{"compound": "the gas-phase dissociative electron attachment e⁻ + IF → I⁻ + F", "method": "B2GP-PLYP-D3(BJ)//ωB97X-D3(BJ)", "remark": "not checked against measurements", "thermochemical threshold energy at 0 K [eV]": -0.32}
{"compound": "gas-phase ion-pair formation e⁻ + GeH(OMe)3 → Ge(OMe)3⁺ + H⁻ + e⁻", "method": "r2SCAN-D4//ωB97X-D3(BJ)", "remark": "not checked against measurements", "thermochemical threshold energy at 0 K [eV]": 9.78}
{"compound": "gas-phase dissociative ionization e⁻ + SiMe2(NH2)2 → SiMe2(NH2) + NH2⁺ + 2 e⁻", "method": "r2SCAN-D4//ωB97X-D3(BJ)", "remark": "not checked against measurements", "thermochemical threshold energy at 0 K [eV]": 15.45}
{"compound": "the gas-phase dissociative electron attachment e⁻ + MoCpBr → MoCp + Br⁻", "method": "r2SCAN-D4//ωB97X-D3(BJ)", "remark": "not checked against measurements", "thermochemical threshold energy at 0 K [eV]": 1.35}
{"compound": "gas-phase dissociative electron attachment e⁻ + La(vinyl)Cl2 → LaCl2 + C2H3⁻", "method": "ωB97M-V//ωB97X-D3(BJ)", "remark": "not checked against measurements", "thermochemical threshold energy at 0 K [eV]": 2.85}
{"compound": "dissociative electron attachment to gas-phase SeI yielding I⁻ and Se", "method": "CCSD(T)//ωB97X-D3(BJ)", "remark": "not checked against measurements", "thermochemical threshold energy at 0 K [eV]": -1.06}
{"compound": "gas-phase dissociative electron attachment e⁻ + Si(allyl)F3 → SiF3 + allyl⁻", "method": "B2GP-PLYP-D3(BJ)//ωB97X-D3(BJ)", "remark": "not checked against measurements", "thermochemical threshold energy at 0 K [eV]": 3.10}
{"compound": "Ge(OH)⁺ formation from gas-phase GeH(OH) (e⁻ + GeH(OH) → Ge(OH)⁺ + H + 2e⁻)", "method": "CCSD(T)//ωB97X-D3(BJ)", "remark": "not checked against measurements", "thermochemical threshold energy at 0 K [eV]": 9.76}